{"compound": "Ni4PdAlP", "space_group": "P4/mmm", "system": "(100) surface, ending in half a plane of Ni2Al over Ni2PdP", "method": "DFT-r2SCAN", "electron work function [eV]": 4.4}
{"compound": "Bi6TeO12", "space_group": "R-3", "system": "N atom occupying an O lattice site, 18f site, fractional coordinates 0.04, 0.17, 0.88", "method": "DFT-HSE06", "E(0/+1) - E_VBM [eV]": 0.60, "E_CBM - E(0/+1) [eV]": 2.93, "E(−1/0) - E_VBM [eV]": 1.17, "E_CBM - E(−1/0) [eV]": 2.35}
{"compound": "HgMg3Se4", "space_group": "P-43m", "system": "(110) face, top layer Mg2Se2, then MgHgSe2, from the bulk band edges", "method": "DFT-HSE06", "IP [eV]": 6.5}
{"compound": "carrollite (copper cobalt sulfide)", "system": "(111) face, top layer a half-occupied layer of Co, then Cu", "method": "DFT-r2SCAN", "surface energy [J/m^2]": 1.1}
{"compound": "Sn4C2O12P2", "space_group": "P21/c", "system": "(010) face, top layer O (out of CO), then Sn, O (out of SnO), O, P, O, Sn (out of SnO), C (out of CO), 4 O, CO, Sn, SnO, O, O, P, P, O, O, SnO, Sn, CO and 4 O, from the bulk band edges", "method": "DFT-r2SCAN", "electron affinity χ [eV]": 3.7}
{"compound": "Cs2HgO2", "space_group": "I4/mmm", "system": "(001) surface, ending in Cs over O, from the bulk band edges", "method": "r2SCAN+rVV10", "electron affinity χ [eV]": 0.3}
{"compound": "alpha-tin(II) sulfide", "space_group": "Pnma", "system": "neutral vacancy on the S sublattice, S-rich limit", "method": "r2SCAN+rVV10", "E_form [eV]": 2.5}
{"compound": "BN", "space_group": "F-43m", "system": "Be on B's site next to S on N's site", "method": "DFT-r2SCAN", "lowest energy found at a separation of 2.99 Å relative to the nearest-neighbor pair (charge state 0) [eV]": -0.01}
{"compound": "Ba2BiInSe5", "space_group": "Cmc21", "system": "neutral Bi vacancy, Bi-rich", "method": "r2SCAN+rVV10", "E_form [eV]": 3.4}
{"compound": "BiLuO3", "space_group": "Pnma", "system": "Zr atom occupying a Lu lattice site, at the chemical potential limit most favorable to the defect", "method": "r2SCAN with HSE06 band edges", "formation energy ΔE_f with the Fermi level at the center of the bandgap [eV]": 0.52}
{"compound": "Cs3NaPt2(CN)8·3H2O", "space_group": "C2/c", "system": "(11-1) face, top layer H, then N2H, from the bulk band edges", "method": "r2SCAN+rVV10", "IP [eV]": 6.3}
{"compound": "Zn4TeSe3", "space_group": "P-43m", "system": "native Te interstitial", "method": "DFT-HSE06", "E(+1/+2) - E_VBM [eV]": 0.40, "E_CBM - E(+1/+2) [eV]": 1.73, "E(0/+1) - E_VBM [eV]": 0.46, "E_CBM - E(0/+1) [eV]": 1.66}
{"compound": "L12 Pd3Fe", "system": "neutral vacancy on the Fe sublattice, Fe-rich limit", "method": "DFT-r2SCAN", "unrelaxed formation energy E_f [eV]": 1.62, "net moment change [Bohr magnetons]": -3.6}
{"compound": "α-aluminum oxide", "system": "Zn atom occupying an Al lattice site complexed with a Ti atom occupying an Al lattice site", "method": "DFT-HSE06", "E_bind for E_F at the VBM (positive means attraction) [eV]": -0.22, "E_bind for E_F at midgap (positive means attraction) [eV]": 0.69, "E_bind for E_F at the CBM (positive means attraction) [eV]": -0.44, "E_bind for neutral defects (positive means attraction) [eV]": 3.74}
{"compound": "Lu0.875Bi0.125VO4", "space_group": "I41/amd", "system": "random solid solution", "method": "DFT-r2SCAN", "mean first-shell distance R for Lu–O pairs [Å]": 2.33, "mean first-shell distance R for Bi–O pairs [Å]": 2.41}
{"compound": "majindeite (Mo3Mg2O8)", "system": "Cl atom occupying an O lattice site, 2a (0, 0, 0.05)", "method": "r2SCAN with HSE06 band edges", "E(0/+1) - E_VBM [eV]": 2.03, "E_CBM - E(0/+1) [eV]": 0.95}
{"compound": "Ta3NaO8", "space_group": "Ibam", "system": "vacancy on the Ta sublattice, Wyckoff site 8j, x = 0.24, y = 0.26, z = 0, optimal growth conditions for forming the defect", "method": "r2SCAN with HSE06 band edges", "remark": "further charges may be stable", "defect formation energy at the valence band maximum (q = +3) [eV]": 2.37, "defect formation energy at the valence band maximum (q = +2) [eV]": 3.36, "defect formation energy at the valence band maximum (q = +1) [eV]": 4.95, "defect formation energy at the valence band maximum (q = 0) [eV]": 6.42, "defect formation energy at the valence band maximum (q = -1) [eV]": 8.33, "defect formation energy at the valence band maximum (q = -2) [eV]": 10.99}
{"compound": "CoSeO4·5H2O", "space_group": "P-1", "system": "(011) surface, ending in O (out of OH2) over 2 H (out of OH2) and H", "method": "r2SCAN+U+rVV10", "μ_loc (topmost Co atoms) [Bohr magnetons]": 2.62}
{"compound": "cubic yttria", "system": "H interstitial complexed with the H interstitial", "method": "PBE0", "E(0/+2) - E_VBM [eV]": 3.54, "E(−2/0) - E_VBM [eV]": 4.24}
{"compound": "SnCa2Se3", "space_group": "Immm", "system": "(001) face, top layer a half-occupied layer of SnSe, then CaSe, from the bulk band edges", "method": "DFT-HSE06", "electron affinity χ [eV]": 3.4}
{"compound": "CsEuBr3", "space_group": "Pnma", "system": "(001) surface, ending in 2 Br over Br", "method": "r2SCAN+rVV10", "surface energy [J/m^2]": 0.3}
{"compound": "GeAsSe", "space_group": "C2/m", "system": "Se vacancy", "method": "r2SCAN+rVV10 with HSE06 band edges", "no. of unpaired electrons for defect charge 0": 0.00, "no. of unpaired electrons for defect charge -1": 1}
{"compound": "Y0.35Sc0.65VO4", "space_group": "I41/a", "system": "random solid solution", "method": "DFT-r2SCAN", "E_form [eV per atom]": -3.2}
{"compound": "CaCuN", "space_group": "P42/mmc", "system": "Mg on Cu's site, in the growth that favours it most", "method": "r2SCAN with HSE06 band edges", "remark": "further charges may be stable", "defect formation energy at the valence band maximum (q = +1) [eV]": 0.01, "defect formation energy at the valence band maximum (q = 0) [eV]": 1.38}